Calculated properties

crystal  space group  case  theory  remark  result
Nb3CuAu2Zn6  Cmmm, #65  [010] axis strained uniaxially by -2.4%  PBEsol  doubtful  energy relative to the unstrained structure 2.293 meV atom⁻¹
Al2PSb  P-4m2, #115  +2% (110) biaxial strain  optPBE-vdW  -  energy relative to the unstrained structure 5.919 meV atom⁻¹; ⟨σ∥⟩ (tension positive) 1.852 GPa
zinc-blende AlAs  F-43m  +1.5% biaxial strain in the (001) plane, other dimensions held  PET-OMat-S (machine-learned potential)  -  energy relative to the unstrained structure 4.845 meV atom⁻¹; ⟨σ∥⟩ (tension positive) 2.141 GPa
Al6Si5  R-3c, #167  -2.4% biaxial strain parallel to (0001), zero out-of-plane strain  WC  -  energy relative to the unstrained structure 13.24 meV atom⁻¹; ⟨σ∥⟩ (tension positive) -4.822 GPa
rock-salt PbSe  Fm-3m  +4.5% shear strain between [110] and [001]  LDA  -  energy relative to the unstrained structure 2.611 meV atom⁻¹; shear stress σs 0.732 GPa
Na3HF2  Immm, #71  [001] axis strained uniaxially by +0.8%  SevenNet-0 (machine-learned potential)  -  energy relative to the unstrained structure 0.149 meV atom⁻¹; uniaxial tensile stress (negative in compression) 0.446 GPa
CdZn3Se3Te  Pmm2  +1.2% uniaxial strain along [010]  LDA  -  energy relative to the unstrained structure 0.769 meV atom⁻¹; uniaxial tensile stress (negative in compression) 0.835 GPa
MgZnS2  P3m1, #156  [1-100] axis strained uniaxially by +1%  MS1  -  energy relative to the unstrained structure 0.597 meV atom⁻¹; uniaxial tensile stress (negative in compression) 0.884 GPa